Simulation summary

Crystal  Symmetry  System  Theory  Remark  Result
Si dangling bond back-bonded to one Ge, one O and one Si near the interface of HfO2/SiO2 on Si0.5Ge0.5(001) pseudomorphically strained to Si  -  0.7 Å into the Si0.5Ge0.5 from interface 1, the upper (001) face of Si0.5Ge0.5 against SiO2, total charge 0, reaction: Si• + NH3 → Si-NH2 + H  LC-ωPBE  one path at one site in one model; the released atom ends up bonded, not free; more than one step, with one saddle converged; not checked against measurements  reverse barrier 1.61 eV
Si at the Σ7 (111) twist grain boundary in fcc Cu  -  0.86 solute atoms per nm²  RPBE  the same calculation in r2SCAN missed its lab check  minimum segregation energy over all sites, relative to the most stable bulk Cu site (negative if bound) -0.09 eV
bare rutile TiO2(110)  -  ligand transfer O* + SF4 → O-SF3* + F*, which hands F to a top Ti atom (originally bonded to 5 O), 1.15 nm² cell  RPBE//r2SCAN+rVV10  not checked against measurements; sensitive to the slab's thickness  pre-reaction adsorption energy, negative for a bound state 0.18 eV; reaction energy referenced to the separated reactants -0.53 eV
Nb  #229  Os solute  DFT-r2SCAN  this method missed its lab check on differences between solutes  activation energy for vacancy-mediated diffusion at equilibrium, referenced to the most stable site 4.67 eV
a free-standing (011) film of 5 cation layers cut from polar orthorhombic (Pmn21) HfO2  -  indexed on a 3.4 × 5.1 × 3.8 Å cell, at -3% biaxial strain, bare, faces named by its polarization as cut  LDA on r2SCAN+rVV10 geometries  not checked against measurements; the film left that phase as it relaxed, and what it became depends on the search  (E_slab − N·E_bulk)/(2A), with E_bulk at the same strain as the slab 1.074 J m⁻²; energy relative to the unstrained bulk monoclinic (P21/c) phase 412.6 meV per cation; E_vac at the face with positive polarisation charge referenced to E_vac at the face with negative polarisation charge 0.00 eV
single F adatom on clean ZrN(100)  -  -  r2SCAN+rVV10  not checked against measurements; the program warned about an electronic state  adsorption energy referenced to the isolated gas-phase atom (negative if bound) -6.180 eV
alpha-Al2O3  R-3c  Ga on Al's site next to Ge on Al's site, charge -1, atom: O with 2 Al at 1.81 to 1.83 Å, 1 Ga at 2.00 Å and 1 Ge at 2.30 Å, 2.0 Å from the defect  HSE06 ΔSCF on r2SCAN geometries  such values missed their lab check  O 1s core-level shift (CLS) referenced to the ideal bulk crystal -1.24 eV
short-circuited Pt(111)/wurtzite AlN(0001)/Pt(111) capacitor  -  8 cation planes thick, fcc Pt strained to fit the film, abrupt single-domain model, with 1/3 H added for each outermost cation at its top interface  TASK on r2SCAN+rVV10 geometries  not checked against measurements; an electrode reconstructed; such voltages were far off in lab checks, mostly with the wrong sign  built-in voltage V_bi (top minus bottom electron barrier, D = 0) -0.14 V